First-principles data

Formula & Space group & Case & Theory & Remark & Result \\
\hline
tetragonal calcium zirconium iridium silicide CaZrIr$_{4}$Si$_{4}$ & P4/mmm, tetragonal & - & DFT (PBEsol) & - & density of states within about 0.4 eV of the Fermi level 0.307 states/eV per atom \\
monoclinic silver nickel oxide AgNiO$_{2}$ (100) surface & C2/m, monoclinic & 15.6 Å film & PBEsol+DMFT & - & largest lasting moment of a d shell in the paramagnet 1.156 μB; largest instantaneous moment of a d shell 1.465 μB \\
orthorhombic Cd$_{2}$Zn$_{2}$SSe$_{3}$ & Amm2, orthorhombic & Bi dopant on a Se site (Bi$_{\mathrm{Se}}$) (site 2 of 2), 1 in 12 & DFT (PBEsol) & - & substitution energy 2.67 eV \\
triclinic tin ruthenium phosphide Sn$_{4}$RuP$_{4}$ & P1, triclinic & - & MS-PBEl & - & mean electron effective mass 0.27 electron masses \\
TaMo5W3 & Imm2 & - & EAM (force field) & - & shear modulus (Hill average) 125.1 GPa; Young's modulus (Hill average) 326.6 GPa; highest zone-centre vibration of the computed cell 245.7 cm⁻¹; energy of mixing from TaW8 and TaMo8 in the I4/mmm structure 3.257 meV/atom; Poisson's ratio (Hill average) 0.306; longitudinal speed of sound in a polycrystal 5.654 km/s \\
trigonal Sr-Pt-Sn compound Sr$_{2}$PtSn$_{6}$ (0001) surface & P-3m1, trigonal & 12.0 Å film & PET-MAD-S 1.6 (machine-learned potential) & doubtful: the cells may differ in a second way, such as a distortion that only some of them made, so their differences needn't come from the stated change & surface energy 0.66 J/m² \\
NiCuAl & Cmcm & - & SevenNet-l3i5 (machine-learned potential) & doubtful: it relaxed to a cell whose proportions differ from the given one's by over 8% & volume 12.0 Å³ per atom \\
tetragonal Pt-Ag-Ga compound Pt$_{2}$AgGa$_{2}$ (100) surface & P4/mbm, tetragonal & 11.1 Å film & DFT (PBEsol) & - & work function 5.02 eV \\
tetragonal In$_{4}$AsSb$_{3}$ & I-42m, tetragonal & neutral As antisite on the Sb site (As$_{\mathrm{Sb}}$) (site 1 of 2), 32-atom cell, from the pure elements & TM & doubtful: it includes the strain energy of another functional's geometry & formation energy -0.09 eV \\
monoclinic Hf-Nb-Rh-Zn compound Hf$_{7}$NbRh$_{2}$Zn$_{2}$ & Cm, monoclinic & close pair & r2SCAN meta-GGA & - & density of states within about 0.4 eV of the Fermi level 0.605 states/eV per atom \\
trigonal titanium tantalum tungsten nitride Ti$_{2}$TaW$_{2}$N$_{5}$ & P3m1, trigonal & C dopant on a N site (C$_{\mathrm{N}}$) (next to 3 Ta and 3 Ti), 1 in 20 & r2SCAN meta-GGA & - & density of states within about 0.4 eV of the Fermi level 0.408 states/eV per atom \\
chalcopyrite CdSnAs$_{2}$ & I-42d, tetragonal & Mg dopant on a Cd site (Mg$_{\mathrm{Cd}}$), 1 in 8 & r²SCAN+rVV10 & - & calculated gap between filled and empty levels 0.039 eV \\
AgCd2AlO4 & I-42m & (100) surface, 12.6 Å film & r2SCAN meta-GGA & - & electron affinity 6.27 eV \\
monoclinic Ba-Pd-Zn compound Ba$_{3}$Pd$_{2}$Zn$_{4}$ & C2/m, monoclinic & Ni dopant on a Zn site (Ni$_{\mathrm{Zn}}$) (next to 1 Pd and 2 Zn), 1 in 12 & DFT (PBEsol) & - & substitution energy 0.43 eV \\
A15 Nb3Al & Pm-3n & Fe substituting for Nb, 1 in 24 & r2SCAN meta-GGA & - & substitution energy 0.94 eV \\
VNi5As & P4/mmm & - & r2SCAN meta-GGA & - & net magnetic moment 0.20 μB per atom \\